Computed values

Calculations on Zr3As (P42/n) with DFT-r2SCAN yield a K0 of 124 GPa.

With DFT-r2SCAN, we obtain for barium molybdenum oxide (Ba₃Mo₂O₈) (C2/c, #15) a K0 of 61 GPa.

With DFT-r2SCAN, we obtain for barium niobium oxide (Ba₃Nb₁₆O₂₃) (Cmmm, #65) a K0 of 195 GPa.

With r2SCAN+rVV10, we obtain for hafnium oxide (Hf₃O) (R-3c, #167) a K0 of 162 GPa.

With r2SCAN+rVV10, we obtain for natroxalate (disodium oxalate) a K0 of 47 GPa.

With r2SCAN+rVV10, we obtain for MnCd12As23 (P1) a K0 of 41 GPa.

Calculations on 2H-BaNiO3 (P63/mmc) with DFT-r2SCAN yield a K0 of 99 GPa.

With DFT-r2SCAN, we obtain for Ti₃Mn₂Hg intermetallic (P4/mmm, #123) a K0 of 90 GPa.

With r2SCAN+rVV10, we obtain for CaPt2Zn2 (I4/mmm) a K0 of 114 GPa.

Calculations on NbZn3Ga3 (R-3m) with DFT-r2SCAN yield a K0 of 106 GPa.

With r2SCAN+U+rVV10, we obtain for magnesium beryllium chromium fluoride (Mg₃BeCr₈F₄₈) (P-1, #2) a K0 of 27 GPa.

Calculations on potassium vanadium oxide (K₃V₃O₈) (P-3m1, #164) with r2SCAN+U+rVV10 yield a K0 of 64 GPa.